Simulation summary

AbA CaC AbA BcB CaC AbA-stacked 6-layer WS2, sites lettered from the bottom, anions in capitals / LDA (remark: not checked against measurements) / ΔV (electrostatic potential averaged over atomic sites, layer 2 − layer 1, counted from the bottom) 90.8 mV / ΔV (electrostatic potential averaged over atomic sites, layer 3 − layer 2, counted from the bottom) -78.3 mV / ΔV (electrostatic potential averaged over atomic sites, layer 4 − layer 3, counted from the bottom) -78.5 mV / ΔV (electrostatic potential averaged over atomic sites, layer 5 − layer 4, counted from the bottom) -78.7 mV / ΔV (electrostatic potential averaged over atomic sites, layer 6 − layer 5, counted from the bottom) -91.5 mV
sphalerite (zinc(II) sulfide), germanium at the zinc position (Ge_Zn), net spin 0 μB at charge +2 and 1 μB at charge +1 / HSE (remark: such values missed their lab check) / E(q = +2, Req of q = +1) − E(q = +2, Req of q = +2) 0.81 eV / mean number of phonons emitted (Huang–Rhys factor) on relaxing in charge state +2 from the charge +1 geometry 22 / 1D effective phonon energy ħΩ, charge +2, +2/+1 CCD 36 meV / E(q = +1, Req of q = +2) − E(q = +1, Req of q = +1) 0.82 eV / mean number of phonons emitted (Huang–Rhys factor) on relaxing in charge state +1 from the charge +2 geometry 25 / 1D effective phonon energy ħΩ, charge +1, +2/+1 CCD 32 meV